DFT results

Calculations on Ag2PdCl5 [No. 63] with r2SCAN+rVV10 yield a shortest Pd–Cl distance of 2.31 Å and a shortest Ag–Cl distance of 2.61 Å.

Calculations on RbH4Cl [Pmmn] with DFT (r2SCAN) yield a principal component of the electric field gradient at the rubidium site of -3.47 ×10²¹ V/m², an EFG asymmetry (Rb) of 0.93, a Rb quadrupolar coupling magnitude of 11.2 MHz, a highest-frequency Rb NQR line of 6.35 MHz, a principal component of the electric field gradient at the chlorine site of 0.056 ×10²¹ V/m² and an EFG asymmetry (Cl) of 0.57.

With DFT (r2SCAN), we obtain for Ba4IrAu [No. 140] an avg. Im ε_inter for λ from 800 to 2500 nm of 28.

Calculations on Zr2PS2 [No. 166] with r2SCAN+rVV10 yield an unscreened plasma energy of the conduction electrons of 3.55 eV, a smallest eigenvalue of the unscreened plasma frequency tensor of 1.17 eV, an energy of the lowest plasmon mode of 8.31 eV, an interband transition threshold of 0.68 eV, a quasi-static Q_LSPR (−ε1/ε2) at 633 nm of 0.02 and a solar energy absorption of an opaque layer of 59 %.